Calculated properties

compound, symmetry, case, theory, remark, total spin moment m_s of the cell [μ_B], highest spin magnetic moment among all atomic sites [μ_B]
tetragonal magnesium cadmium selenide MgCdSe₂, I4̄2d, "neutral Mg vacancy defect (Vac_Mg), 32-atom cell", DFT-PBEsol, "doubtful: the moment doesn't fit the electron count, so bands are partly filled on this k-mesh", 0.590, 0.060